Relaxed structures from a DFT study of a Ga vacancy near the interface of SiO2 on GaN(1-100)

They can include metastable forms and reference structures, such as a clean host or a free molecule. Learned potentials proposed many of the starting structures, and made any amorphous part.

A periodic cell (Ga79H4N80O70Si35, charge +2, net moment 1 μB), relaxed in r2SCAN:
268
Lattice="12.7344 0 0 0 10.3688 0 -0.7418 0.9081 25.2844" pbc="T T T"
Ga 1.403 2.792 0.368
N 10.896 4.957 0.415
N 1.519 9.975 0.527
N 12.336 1.803 0.572
N 1.378 4.718 0.6
N 4.561 4.821 0.587
Ga 10.892 7.835 0.646
Ga 1.414 7.986 0.571
N 7.713 4.621 0.71
Ga 7.756 8.025 0.676
N 10.84 9.792 0.712
Ga 4.577 2.857 0.752
Ga 4.562 8.053 0.796
N 4.649 10.005 0.815
N 7.723 9.99 0.894
Ga 7.776 2.72 1.011
Ga 12.436 5.389 1.399
Ga 12.53 10.411 1.441
Ga 9.377 5.319 1.517
Ga 2.96 5.445 1.546
Ga 2.992 0.276 1.641
N 2.854 2.229 1.612
Ga 6.174 5.416 1.625
N 12.569 7.371 1.577
N 9.307 7.302 1.657
N 2.926 7.387 1.661
N 6.165 7.365 1.67
Ga 9.337 0.239 1.77
Ga 6.168 0.283 1.821
N 9.331 2.098 1.818
N 6.052 2.215 1.839
N 12.494 4.781 3.349
Ga 2.936 2.852 3.434
N 2.954 4.801 3.412
N 9.331 4.767 3.44
Ga 12.523 7.989 3.397
N 12.528 9.992 3.359
Ga 9.325 2.812 3.508
N 6.134 4.798 3.49
Ga 2.938 8.016 3.472
Ga 6.157 7.994 3.5
Ga 9.326 7.959 3.459
N 2.956 9.98 3.472
Ga 6.119 2.847 3.601
N 6.145 9.945 3.606
N 9.341 9.901 3.572
Ga 12.462 2.944 3.743
Ga 1.365 5.444 4.321
Ga 10.896 5.433 4.341
Ga 1.354 0.229 4.352
Ga 4.533 0.243 4.43
Ga 10.943 0.201 4.378
N 1.34 2.195 4.383
N 4.481 2.197 4.447
Ga 4.537 5.438 4.376
Ga 7.75 5.411 4.379
N 1.348 7.385 4.412
N 4.527 7.384 4.418
N 7.743 7.354 4.436
N 10.958 7.37 4.395
Ga 7.757 0.233 4.455
N 7.725 2.186 4.498
N 10.922 2.161 4.463
Ga 1.362 2.836 6.249
N 1.349 4.788 6.191
N 4.538 4.792 6.238
N 10.922 4.781 6.215
Ga 1.355 8.013 6.241
Ga 4.535 8.012 6.247
Ga 7.742 8.002 6.249
Ga 10.941 8.002 6.229
N 1.353 9.973 6.216
N 10.939 9.957 6.242
Ga 4.529 2.839 6.253
Ga 7.732 2.832 6.285
Ga 10.893 2.829 6.292
N 7.743 4.783 6.251
N 4.529 9.964 6.272
N 7.741 9.952 6.296
Ga 2.939 5.432 7.128
Ga 6.146 5.422 7.142
Ga 12.502 5.425 7.143
Ga 2.937 10.601 7.147
Ga 6.135 10.604 7.148
N 2.935 2.186 7.168
N 6.123 2.189 7.188
N 9.323 2.181 7.219
N 12.505 2.19 7.178
Ga 9.334 5.419 7.156
N -0.21 7.375 7.215
N 2.937 7.384 7.209
N 6.127 7.371 7.176
N 9.353 7.37 7.17
Ga 9.341 10.592 7.163
Ga 12.51 10.602 7.151
Ga -0.248 2.838 8.993
Ga 2.944 2.839 8.974
Ga 6.15 2.838 8.995
Ga 9.321 2.83 9.04
N -0.234 4.791 9.007
N 2.936 4.793 8.983
N 6.153 4.788 9.008
N 9.339 4.779 9.018
Ga 2.937 8.015 9.048
Ga 6.136 8.002 8.993
Ga 9.356 8.008 8.988
N -0.231 9.957 9.009
N 2.939 9.968 9.013
N 6.134 9.954 8.997
N 9.333 9.964 9.019
Ga -0.207 8.004 9.053
N 1.354 2.175 9.89
N 4.544 2.177 9.896
Ga 4.543 5.433 9.867
Ga 7.754 5.398 9.941
Ga 1.353 5.453 9.91
N 7.747 7.351 9.876
Ga 1.338 10.587 9.896
Ga 4.557 10.595 9.862
Ga 7.72 10.619 9.886
Ga 10.92 10.608 9.925
N 7.717 2.203 9.981
N 10.918 2.197 9.969
Ga 10.914 5.409 9.961
N 4.534 7.386 9.986
N 10.937 7.364 9.973
N 1.384 7.401 10.098
Ga 1.325 2.893 11.649
Ga 7.771 8.018 11.648
Ga 4.57 2.862 11.673
N 1.344 4.839 11.74
N 4.546 4.804 11.691
N 7.687 9.965 11.707
Ga 7.712 2.831 11.828
Ga 10.919 2.854 11.796
N 7.778 4.771 11.826
N 10.897 4.798 11.828
Ga 4.567 7.979 11.823
Ga 10.937 7.998 11.788
N 1.361 9.922 11.806
N 4.532 9.937 11.765
N 10.931 9.95 11.756
Ga 1.368 7.978 12.007
Ga 2.943 10.72 12.36
N 2.936 2.226 12.545
N -0.181 2.151 12.642
N 6.236 7.322 12.63
Ga 9.306 10.586 12.611
N 9.323 2.145 12.671
Ga 6.141 5.345 12.667
Ga 2.964 5.38 12.662
N 9.302 7.428 12.677
Ga -0.251 10.566 12.732
Ga 6.141 10.552 12.69
N 6.076 2.126 12.753
Ga -0.24 5.371 12.788
Ga 9.339 5.442 12.84
N -0.258 7.33 12.941
N 3.095 7.369 13.098
H 9.352 2.409 13.659
Si 2.881 2.848 14.212
O 2.907 4.433 14.19
O 5.928 4.387 14.205
O 9.048 9.788 14.203
Si 0.023 2.756 14.281
O -0.134 4.344 14.285
Si 6.359 7.893 14.27
Si 9.196 8.197 14.274
O 5.908 9.481 14.259
O -0.17 9.632 14.297
Si 5.742 2.81 14.366
Si 12.148 8.103 14.55
O 9.537 5.131 14.622
O 1.502 2.243 14.789
O 4.251 2.268 14.829
Si 3.611 7.441 14.818
O 7.804 7.608 14.92
O 5.176 7.042 14.98
O 10.593 7.837 14.962
H 4.736 9.449 15.013
O 11.621 1.949 15.087
O 6.645 2.109 15.467
O 3.854 9.07 15.531
O 2.739 6.583 15.824
O 0.138 7.416 15.804
Si 9.375 4.764 16.189
O 7.913 4.13 16.396
Si 11.381 2.353 16.642
O 10.418 3.618 16.643
Si 7.317 2.709 16.819
O 8.326 1.513 17.122
O 0.079 2.781 17.24
O 9.533 5.917 17.306
Si 3.904 9.284 17.301
Si 0.051 7.654 17.424
O 10.826 1.099 17.484
Si 2.757 6.494 17.478
O 2.703 10.326 17.465
O 0.308 9.244 17.606
O 3.679 7.788 17.821
O 1.251 6.71 17.986
O 5.258 9.775 18.01
O 6.383 2.993 18.078
O 3.417 5.174 18.101
Si 9.389 1.113 18.242
O 11.446 7.303 18.212
Si 1.406 10.068 18.442
Si 10.092 6.553 18.69
Si 0.452 2.599 18.807
O 9.042 10.041 18.799
O 0.882 1.066 19.056
O 1.642 3.59 19.12
O 4.155 2.831 19.219
O 8.95 7.545 19.245
Si 3.139 4.074 19.292
O 9.399 2.263 19.383
Si 5.736 2.623 19.504
O 1.913 9.086 19.584
Si 5.63 9.924 19.643
O 11.937 2.996 19.719
O 6.037 1.089 19.875
Si 8.555 8.96 19.886
O 10.455 5.59 19.955
O 6.93 9.038 20.032
Si 10.621 2.423 20.45
O 4.31 9.594 20.534
O 6.315 3.507 20.721
O 3.349 7.214 20.701
O 3.285 4.668 20.768
Si 2.926 8.753 20.781
O 10.973 0.925 20.918
O 8.206 5.303 21.161
O 5.559 5.951 21.208
O 9.371 9.23 21.273
Si 9.806 5.098 21.378
Si 6.708 4.846 21.543
Si 3.953 5.944 21.461
O 10.158 3.506 21.552
O 12.002 8.949 21.774
Si 10.725 9.965 21.813
O 2.021 8.955 22.083
O 10.375 5.831 22.722
Si 0.564 9.172 22.762
O 3.497 5.892 23.021
O 0.404 10.774 23.049
O 6.675 4.694 23.154
O 10.619 10.592 23.301
O 2.75 11.077 23.773
O 8.397 1.102 23.934
O 8.256 6.608 23.907
O 5.532 11.081 23.872
Si 9.872 6.561 24.117
O 0.523 8.324 24.134
Si 1.231 1.185 24.16
O 1.038 2.772 24.152
O 5.639 6.834 24.152
O 10.334 8.102 24.227
Si 6.907 5.851 24.26
Si 4.045 6.644 24.336
Si 9.928 1.055 24.444
H 7.132 8.774 24.445
Si 4.096 1.253 24.464
O 3.989 2.845 24.505
O 3.468 8.117 24.51
Si 6.911 1.278 24.586
O 10.826 2.556 24.741
O 6.746 2.834 24.724
H 0.632 6.058 24.951

A periodic cell (Ga79H4N80O70Si35, charge +3), relaxed in r2SCAN:
268
Lattice="12.7344 0 0 0 10.3688 0 -0.7418 0.9081 25.2844" pbc="T T T"
Ga 1.815 3.003 0.352
N 10.924 5.003 0.391
N 1.45 4.829 0.595
N 4.6 4.848 0.626
Ga 10.891 7.784 0.604
Ga 1.472 7.969 0.558
N 10.814 9.786 0.64
N 1.465 10.018 0.593
N 7.756 4.592 0.662
Ga 7.707 7.974 0.659
Ga 7.671 2.712 0.785
Ga 4.685 2.913 0.809
Ga 4.576 8.073 0.796
N 4.607 10.034 0.813
N 10.607 2.255 0.86
N 7.65 9.975 0.872
Ga 12.467 5.415 1.424
Ga 9.388 5.364 1.494
Ga 12.521 10.055 1.486
N 9.542 2.077 1.563
N 2.989 2.26 1.631
Ga 6.208 5.433 1.643
Ga 3.034 5.524 1.613
N 9.302 7.336 1.629
N 12.575 7.449 1.572
Ga 2.984 0.289 1.688
N 2.951 7.444 1.682
N 6.165 7.372 1.683
Ga 9.289 10.336 1.714
Ga 6.129 0.257 1.844
N 6.174 2.198 1.818
N 12.538 4.812 3.324
N 2.996 4.825 3.418
N 9.372 4.771 3.372
N 12.534 9.976 3.377
Ga 2.999 2.887 3.489
Ga 9.409 2.858 3.517
N 6.177 4.805 3.472
Ga 9.345 7.945 3.483
Ga 2.969 8.048 3.517
Ga 6.172 7.999 3.534
Ga 12.549 7.958 3.466
N 9.36 9.937 3.528
N 2.974 10.009 3.484
Ga 6.185 2.867 3.603
N 6.159 9.952 3.602
Ga 12.545 2.979 3.766
Ga 1.38 0.242 4.391
Ga 10.97 0.209 4.4
N 1.398 2.205 4.363
N 4.559 2.212 4.418
N 7.828 2.188 4.388
N 10.973 2.174 4.381
Ga 7.782 5.421 4.392
Ga 10.933 5.437 4.357
Ga 1.415 5.462 4.364
Ga 4.582 5.454 4.413
N 1.382 7.396 4.417
N 4.555 7.397 4.419
N 7.773 7.363 4.422
N 10.962 7.371 4.385
Ga 7.766 0.23 4.473
Ga 4.555 0.256 4.473
N 1.382 4.791 6.179
N 4.578 4.796 6.224
N 7.783 4.781 6.212
N 10.954 4.781 6.178
N 1.38 9.98 6.205
N 10.966 9.965 6.212
Ga 1.407 2.845 6.287
Ga 4.578 2.847 6.272
Ga 7.787 2.834 6.27
Ga 10.936 2.836 6.302
Ga 1.39 8.024 6.285
Ga 4.564 8.019 6.287
Ga 7.769 8.007 6.283
Ga 10.968 8.009 6.267
N 4.558 9.97 6.265
N 7.773 9.96 6.267
N -0.198 2.191 7.141
N 2.984 2.189 7.141
N 6.185 2.192 7.134
N 9.363 2.182 7.175
Ga -0.2 5.431 7.165
Ga 2.979 5.437 7.159
Ga 6.184 5.425 7.167
Ga 9.366 5.422 7.172
N -0.186 7.378 7.199
N 2.97 7.385 7.199
N 6.163 7.374 7.165
N 9.379 7.37 7.155
Ga -0.192 10.6 7.181
Ga 2.969 10.602 7.185
Ga 6.163 10.603 7.18
Ga 9.371 10.594 7.18
Ga -0.21 2.832 9.009
Ga 2.982 2.832 8.995
Ga 6.183 2.834 9.001
Ga 9.352 2.829 9.049
N -0.208 4.786 8.981
N 2.969 4.787 8.965
N 6.187 4.785 8.984
N 9.369 4.776 8.989
Ga 6.156 8.009 9.03
Ga 9.385 8.008 9.015
N -0.192 9.959 8.988
N 2.968 9.963 8.991
N 6.159 9.959 8.98
N 9.368 9.963 8.988
Ga -0.164 8.011 9.086
Ga 2.971 8.019 9.085
N 1.385 2.169 9.856
N 4.585 2.175 9.859
N 7.753 2.202 9.948
N 10.946 2.192 9.937
Ga 1.385 5.45 9.924
Ga 4.575 5.433 9.892
N 7.779 7.349 9.862
Ga 4.566 10.584 9.928
Ga 7.75 10.615 9.893
Ga 10.959 10.6 9.93
Ga 7.782 5.398 9.956
Ga 10.943 5.406 9.97
N 4.565 7.382 9.982
N 10.967 7.359 9.954
Ga 1.393 10.572 9.958
N 1.414 7.392 10.079
Ga 4.567 2.835 11.678
Ga 1.387 2.86 11.654
N 1.373 4.822 11.717
N 4.573 4.791 11.68
Ga 7.787 8.023 11.664
N 4.543 9.947 11.732
N 10.961 9.944 11.729
N 7.735 9.968 11.677
Ga 7.722 2.825 11.834
Ga 10.952 2.842 11.798
N 7.8 4.766 11.8
N 10.918 4.788 11.805
Ga 10.973 7.995 11.796
N 1.396 9.923 11.765
Ga 4.586 8.014 11.871
Ga 1.429 8.007 12.052
N 2.962 2.214 12.518
N -0.156 2.138 12.615
N 9.348 2.138 12.646
N 6.263 7.322 12.615
Ga 9.338 10.573 12.611
N 6.101 2.127 12.722
Ga 2.996 5.403 12.671
Ga 6.158 5.369 12.668
N 9.335 7.413 12.657
Ga -0.191 10.54 12.71
Ga 6.147 10.535 12.682
Ga 2.973 10.606 12.735
Ga -0.2 5.365 12.765
Ga 9.355 5.435 12.83
N -0.229 7.316 12.917
N 3.11 7.359 13.116
H 9.377 2.41 13.632
Si 2.9 2.848 14.173
O 2.889 4.435 14.164
O 5.998 4.393 14.186
O 6.103 9.524 14.195
O 9.171 9.765 14.2
H 2.895 10.256 14.206
Si 0.04 2.754 14.256
Si 5.765 2.822 14.338
O -0.17 4.338 14.257
Si 6.386 7.952 14.272
Si 9.231 8.17 14.275
O -0.212 9.61 14.278
Si 12.166 8.07 14.535
O 9.484 5.046 14.601
O 1.511 2.274 14.776
O 4.28 2.332 14.82
O 5.22 7.06 14.95
Si 3.646 7.475 14.914
O 7.843 7.583 14.899
O 10.621 7.744 14.953
O 11.627 1.947 15.058
O 6.686 2.13 15.432
O 3.707 8.917 15.695
O 0.19 7.378 15.77
O 2.866 6.444 15.874
Si 9.358 4.742 16.181
O 7.903 4.137 16.499
Si 11.381 2.343 16.607
O 10.409 3.602 16.642
Si 7.294 2.695 16.815
O 8.294 1.489 17.125
O 0.076 2.762 17.223
O 9.556 5.929 17.267
Si 3.904 9.186 17.3
Si 0.113 7.595 17.39
O 10.819 1.092 17.462
Si 2.801 6.433 17.508
O 0.401 9.18 17.578
O 2.8 10.318 17.661
O 1.26 6.604 17.968
O 3.632 7.739 17.996
O 5.293 9.657 18.021
O 6.331 2.927 18.076
Si 9.383 1.107 18.21
O 3.456 5.128 18.198
O 11.492 7.292 18.193
Si 1.431 10.026 18.473
Si 10.125 6.561 18.636
Si 0.448 2.553 18.778
O 9.053 10.051 18.821
O 0.81 1.01 19.055
O 1.652 3.508 19.138
O 4.153 2.783 19.347
Si 3.131 4.02 19.339
O 9.003 7.546 19.256
O 9.39 2.265 19.357
Si 5.737 2.55 19.512
Si 5.633 9.855 19.617
O 11.947 3.02 19.697
O 1.807 9.056 19.697
O 6.041 1.023 19.9
O 10.448 5.573 19.915
Si 8.562 8.953 19.877
O 6.947 8.995 20.07
Si 10.627 2.44 20.387
O 4.317 9.537 20.545
O 6.352 3.446 20.737
O 3.206 4.624 20.839
Si 2.909 8.764 20.809
O 11.008 0.943 20.863
O 3.261 7.206 20.887
O 8.187 5.315 21.176
O 5.508 5.89 21.245
Si 9.793 5.08 21.31
O 9.377 9.245 21.286
O 10.144 3.497 21.527
Si 6.694 4.808 21.512
Si 3.899 5.891 21.498
O 11.99 8.991 21.822
Si 10.719 10.018 21.763
O 2.06 9.105 22.158
O 10.367 5.814 22.687
Si 0.572 9.226 22.759
O 3.508 5.806 23.103
O 0.306 10.807 23.127
O 6.695 4.699 23.161
O 10.578 10.767 23.239
O 8.187 10.986 23.833
O 2.586 0.974 23.853
O 8.272 6.683 23.916
O 5.376 11.062 23.863
Si 9.893 6.58 24.034
O 0.536 8.351 24.138
Si 1.04 1.261 24.243
Si 6.928 5.893 24.198
O 5.652 6.864 24.178
O 10.38 8.113 24.189
Si 4.057 6.646 24.343
Si 9.667 0.988 24.351
O 0.582 2.813 24.352
H 7.039 8.774 24.432
Si 6.81 1.123 24.503
Si 4.005 1.33 24.489
O 4.07 2.929 24.544
O 3.462 8.113 24.531
O 6.958 2.7 24.571
O 9.834 2.646 24.872
H 0.686 6.184 24.951

A periodic cell (Ga79H4N80O70Si35, charge +4, net moment 1 μB), relaxed in r2SCAN:
268
Lattice="12.7344 0 0 0 10.3688 0 -0.7418 0.9081 25.2844" pbc="T T T"
N 10.893 4.97 0.425
Ga 1.421 2.838 0.604
N 1.397 4.775 0.643
N 4.579 4.868 0.599
Ga 1.4 8.05 0.57
N 10.835 9.909 0.6
N 1.45 10.036 0.573
N 7.715 4.64 0.664
Ga 10.953 7.92 0.693
Ga 4.576 2.908 0.755
Ga 7.701 8.044 0.836
Ga 4.514 8.091 0.803
N 4.603 10.034 0.807
Ga 7.696 2.73 0.85
N 7.675 9.977 0.864
Ga 12.521 0.216 1.47
Ga 12.516 5.439 1.491
Ga 6.153 5.422 1.647
Ga 9.319 5.372 1.554
Ga 2.971 5.495 1.582
N 9.323 7.344 1.63
N 12.562 7.402 1.603
Ga 9.346 0.184 1.695
Ga 2.962 0.301 1.671
N -0.023 2.126 1.697
N 2.975 2.255 1.655
N 2.907 7.434 1.672
N 6.132 7.376 1.694
Ga 6.114 0.291 1.818
N 6.104 2.226 1.794
N 9.178 2.079 1.869
N 2.966 4.823 3.423
N 9.342 4.803 3.422
N 12.502 4.808 3.359
Ga 12.538 8.026 3.441
N 12.513 9.984 3.366
Ga 2.96 2.869 3.484
Ga 12.508 2.863 3.472
N 6.147 4.812 3.485
Ga 2.926 8.043 3.499
Ga 9.342 7.993 3.513
N 9.343 9.938 3.514
N 2.954 10 3.486
Ga 6.143 2.862 3.586
Ga 9.367 2.869 3.587
Ga 6.135 8.023 3.553
N 6.142 9.968 3.593
Ga 1.359 5.443 4.349
Ga 7.761 0.243 4.45
Ga 10.959 0.239 4.379
Ga 1.345 0.262 4.37
N 1.363 2.218 4.392
N 4.533 2.216 4.443
N 10.956 2.199 4.426
Ga 4.535 5.449 4.398
Ga 7.751 5.434 4.399
Ga 10.946 5.439 4.359
N 1.352 7.393 4.426
N 4.525 7.398 4.428
N 7.747 7.379 4.425
N 10.952 7.384 4.393
Ga 4.523 0.263 4.45
N 7.756 2.201 4.457
Ga 1.363 2.848 6.233
N 1.361 4.801 6.199
N 4.551 4.806 6.239
N 7.754 4.797 6.237
N 10.931 4.798 6.207
Ga 10.949 8.022 6.25
N 1.361 9.984 6.22
N 10.943 9.974 6.224
Ga 7.756 2.845 6.29
Ga 10.938 2.843 6.261
Ga 4.546 2.853 6.266
Ga 1.364 8.028 6.262
Ga 4.535 8.027 6.276
Ga 7.749 8.021 6.275
N 4.538 9.978 6.273
N 7.753 9.972 6.275
Ga 2.945 5.44 7.145
N 2.951 2.202 7.158
N 6.15 2.203 7.173
N 9.348 2.201 7.192
N 12.518 2.199 7.17
Ga 6.153 5.435 7.155
Ga 9.351 5.43 7.162
Ga 12.515 5.435 7.155
N -0.208 7.388 7.214
N 2.946 7.394 7.218
N 6.138 7.387 7.177
N 9.356 7.383 7.167
Ga 2.94 10.619 7.162
Ga 6.144 10.617 7.155
Ga 9.359 10.615 7.161
Ga 12.52 10.614 7.161
Ga -0.233 2.844 8.992
Ga 2.954 2.848 8.974
Ga 9.342 2.844 9.03
Ga 6.164 2.851 8.998
N -0.224 4.799 9.002
N 2.949 4.802 8.986
N 6.16 4.801 9.002
N 9.346 4.793 9.008
Ga 6.141 8.017 9.014
Ga 9.365 8.019 9.001
N -0.218 9.965 9.008
N 2.952 9.976 9.017
N 6.146 9.97 8.994
N 9.351 9.975 8.999
Ga -0.196 8.013 9.068
Ga 2.944 8.024 9.069
N 1.367 2.181 9.881
N 4.56 2.187 9.89
Ga 4.551 5.447 9.881
Ga 7.761 5.413 9.94
Ga 1.361 5.459 9.921
N 7.752 7.366 9.883
Ga 1.351 10.594 9.915
Ga 4.563 10.605 9.873
Ga 7.747 10.636 9.868
Ga 10.935 10.616 9.93
N 7.735 2.219 9.965
N 10.928 2.203 9.957
Ga 10.926 5.417 9.961
N 4.546 7.401 10.002
N 10.941 7.372 9.971
N 1.39 7.407 10.099
Ga 1.34 2.894 11.648
Ga 4.565 2.886 11.669
N 1.354 4.838 11.74
N 4.553 4.826 11.702
Ga 7.777 8.032 11.662
N 7.721 9.981 11.68
Ga 7.73 2.858 11.817
Ga 10.935 2.856 11.791
N 7.773 4.797 11.813
N 10.906 4.799 11.813
Ga 10.949 7.999 11.796
N 1.382 9.922 11.811
N 4.55 9.937 11.791
N 10.941 9.953 11.756
Ga 4.549 7.975 11.859
Ga 1.386 7.976 12.032
Ga 2.956 10.714 12.411
N 2.948 2.223 12.54
N -0.168 2.147 12.626
Ga 6.169 10.609 12.584
Ga 9.329 10.596 12.621
N 6.09 2.157 12.728
N 9.332 2.155 12.664
Ga 2.963 5.405 12.685
Ga 6.143 5.362 12.683
N 6.238 7.372 12.676
N 9.305 7.429 12.681
Ga -0.234 10.562 12.74
Ga -0.231 5.365 12.79
Ga 9.348 5.442 12.816
N -0.256 7.322 12.933
N 3.083 7.372 13.108
H 9.365 2.441 13.646
Si 2.885 2.846 14.211
O 2.905 4.425 14.18
O 5.957 4.392 14.217
O 9.045 9.78 14.207
Si 0.032 2.743 14.271
O -0.152 4.328 14.281
Si 6.385 7.872 14.327
Si 9.213 8.187 14.283
O -0.166 9.616 14.293
O 6.178 9.577 14.287
Si 5.745 2.816 14.355
Si 12.162 8.086 14.549
O 9.508 5.041 14.572
O 1.508 2.235 14.782
O 4.262 2.278 14.817
Si 3.56 7.515 14.89
O 5.157 7.135 15.022
O 7.832 7.591 14.963
O 10.605 7.82 14.963
H 6.54 10.094 15.033
O 11.646 1.895 15.056
O 6.635 2.045 15.435
O 3.596 9.023 15.556
O 2.779 6.477 15.826
O 0.146 7.37 15.786
Si 9.36 4.669 16.133
O 7.891 4.061 16.379
Si 11.367 2.264 16.611
O 10.37 3.501 16.591
Si 7.276 2.656 16.815
O 8.236 1.418 17.125
O 9.569 5.831 17.22
Si 3.81 9.242 17.212
O 0.03 2.706 17.269
O 10.777 1 17.41
Si 0.042 7.594 17.411
Si 2.739 6.449 17.474
O 0.299 9.184 17.59
O 2.686 10.335 17.582
O 3.6 7.77 17.862
O 5.223 9.716 17.888
O 1.214 6.624 17.968
O 6.332 2.981 18.061
Si 9.356 1.016 18.186
O 3.384 5.138 18.15
O 11.42 7.262 18.194
Si 1.364 10.007 18.473
Si 10.067 6.483 18.607
O 9.052 9.932 18.73
Si 0.406 2.519 18.834
O 0.779 0.979 19.108
O 1.603 3.501 19.145
O 8.851 7.417 19.104
O 9.373 2.152 19.343
O 4.127 2.82 19.292
Si 3.081 4.041 19.323
Si 5.707 2.575 19.492
Si 5.592 9.871 19.509
O 1.803 9.002 19.631
O 6.024 1.03 19.789
O 11.892 2.914 19.762
Si 8.508 8.834 19.765
O 10.391 5.527 19.904
O 6.894 8.98 19.933
Si 10.558 2.338 20.437
O 4.281 9.568 20.429
O 6.312 3.426 20.744
O 3.172 4.661 20.806
O 3.28 7.234 20.845
Si 2.894 8.782 20.778
O 10.854 0.869 21.019
O 9.406 9.001 21.131
O 8.138 5.293 21.177
O 5.488 5.883 21.201
Si 9.732 5.022 21.296
O 10.041 3.437 21.512
Si 6.645 4.795 21.528
Si 3.885 5.915 21.483
O 12.082 8.922 21.712
Si 10.703 9.791 21.712
O 2.067 9.16 22.113
O 10.327 5.742 22.674
Si 0.582 9.266 22.749
O 3.524 5.849 23.08
O 0.262 10.845 23.104
O 6.625 4.719 23.175
O 10.466 10.142 23.281
O 2.603 0.911 23.82
O 8.156 10.91 23.772
O 8.244 6.687 23.892
O 5.409 11.073 23.865
Si 9.844 6.466 24.023
O 5.65 6.943 24.143
O 0.541 8.412 24.129
Si 1.06 1.29 24.217
O 10.204 2.387 24.242
Si 6.882 5.911 24.217
Si 9.711 11.195 24.179
O 0.759 2.855 24.321
Si 4.042 6.685 24.339
O 10.467 7.886 24.414
Si 6.846 1.161 24.489
Si 4.006 1.313 24.468
O 4.111 2.907 24.518
O 3.462 8.156 24.512
H 7.034 8.673 24.529
O 7.075 2.719 24.605
H 0.668 6.054 24.971
